compound & symmetry & system & theory & remark & result & expt. \\
\hline
Nb3VFe4Sb4 & P-43m & - & DFT-PBEsol & - & hole eff. mass (directional harmonic avg.) 0.953 m0; G_VRH 78.00 GPa; E_Hill 204.7 GPa; maximum zone-centre phonon frequency ω_max of the modelled cell 334.4 cm⁻¹; energy relative to the composition-weighted average of NbFeSb and VFeSb in their F-43m forms 10.03 meV per atom; Voigt-Reuss-Hill Poisson ratio ν_VRH 0.312 & - \\
sodium bromide (NaBr) & Fm-3m & in the NaCl lattice & WC & - & hole eff. mass (directional harmonic avg.) 0.806 m0 & - \\
lanthanum oxychloride (LaOCl) & P4/nmm & under 4.5 GPa & PBEsol+D3 & doubtful & hole eff. mass (directional harmonic avg.) 1.380 m0 & - \\
cubic perovskite RbZnF3 & Pm-3m & on the lattice of KZnF3 & DFT-PBEsol & doubtful & hole eff. mass (directional harmonic avg.) 1.074 m0 & - \\
rock-salt PbSe & Fm-3m & +0.75% biaxial strain in the (001) plane & DFT-PBE & - & hole eff. mass (directional harmonic avg.) 0.118 m0; energy difference ΔE with respect to the unstrained lattice 1.275 meV per atom; average in-plane stress (tensile positive) 0.892 GPa & unstrained PbSe (Fm-3m): hole mass 0.34 m_e (300 K) \\
GaBPSb & P3m1 & - & RPBE & - & hole eff. mass (directional harmonic avg.) 0.212 m0 & - \\
La4O4SeS & C2/m & - & DFT-PBE & - & hole eff. mass (directional harmonic avg.) 1.198 m0; maximum zone-centre phonon frequency ω_max of the modelled cell 443.4 cm⁻¹; energy relative to the composition-weighted average of La2O2S and La2O2Se in their P-3m1 forms 4.625 meV per atom & - \\
cubic antiperovskite K3IO & - & - & DFT-PBEsol & - & hole eff. mass (directional harmonic avg.) 1.199 m0 & - \\